{"compound": "Hf3VAl2C2", "space_group": "P3m1", "system": "(11-20) surface, 4.7 Å film", "method": "HSE06", "workfunction [eV]": 3.5}
{"compound": "(1 0 0) Cu8In surface", "space_group": "I4/mmm", "system": "film 7.8 angstroms in thickness", "method": "HSE06", "workfunction [eV]": 4.4}
{"compound": "Ta2BSe2", "system": "Te on the Se site (Te_Se) in a sheet, 1 of 14 replaced", "method": "TASK", "remark": "doubtful", "workfunction [eV]": 5.1}
{"compound": "(1 0 0) BaGa2Ge2 surface", "space_group": "Cmcm", "system": "film 8.8 angstroms in thickness", "method": "optB88-vdW", "remark": "doubtful", "workfunction [eV]": 3.5}
{"compound": "NiSe", "space_group": "R-3m", "system": "2D form, number of layers: 1", "method": "r2SCAN+D3(BJ)", "workfunction [eV]": 4.8}
{"compound": "(1 1 0) TiRhCoSn surface", "space_group": "F-43m", "system": "film 6.5 angstroms in thickness", "method": "r2SCAN", "remark": "not the ground state; doubtful", "workfunction [eV]": 4.4}
{"compound": "La5PtZn4", "space_group": "P4/mmm", "system": "(110) surface, 10.4 Å film", "method": "r2SCAN", "workfunction [eV]": 2.9}
{"compound": "(1 1 0) ordered Sr1.5Ca0.5Zn surface", "space_group": "P4mm", "system": "film 10.9 angstroms in thickness", "method": "SOGGA", "workfunction [eV]": 2.7}
{"compound": "(0 0 1) NiAuSn2 surface", "space_group": "Pmmn", "system": "film 9.0 angstroms in thickness", "method": "HSE06", "workfunction [eV]": 4.5}
{"compound": "(10-10) Hf4CN3 surface", "space_group": "P-3m1", "system": "film 13.6 angstroms in thickness", "method": "PBEsol", "workfunction [eV]": 3.5}
{"compound": "MgY2S3", "system": "(100)-oriented slab, around 8 Å thick, {110} surface in the parent cubic setting, substitutional La on the outermost Y sites", "method": "HISS", "workfunction [eV]": 2.2}
{"compound": "ScZr4In", "space_group": "Cmmm", "system": "(010) surface, 21.2 Å film", "method": "PBEsol", "workfunction [eV]": 4.0}